DFT results

Crystal, Method, Atoms incorporated in the seed via site exchange [%]
"Ag on Ag(100) at −2% strain, at 210 K and 0.1 ML/s", PBE hop and exchange barriers with kinetic Monte Carlo, 0.0
Rh deposited on Rh(100) at 600 K at a rate of 0.05 ML/s, PBE hop and exchange barriers with kinetic Monte Carlo, 0.0
"Ag/Pd(100) (T = 380 K, F = 100 ML/s)", PBE hop and exchange barriers with kinetic Monte Carlo, 0.0